gaseous [In(NH2)3]2 was studied in PBE0-D3(BJ), where its shortest centre–ligand In–N bond length equals 2.053 Å, its d_max(In-N), center to ligand equals 2.209 Å, its q(In) of the central atom, IAO equals 1.13 e, its atoms-in-molecules (AIM) charge of the central In atom equals 1.66 e and its spacing between the two central atoms equals 3.306 Å.